First-principles data

| crystal | space group | system | functional | remark | Pd local moment for q = +2 (PAW sphere) [Bohr magnetons] | Pd local moment for q = +1 (PAW sphere) [Bohr magnetons] |
|---|---|---|---|---|---|---|
| cubic Sc2O3 | Ia-3 | interstitial Pd | r²SCAN | the spin is unsure; a lower state may be missing | 1.12 | 0.67 |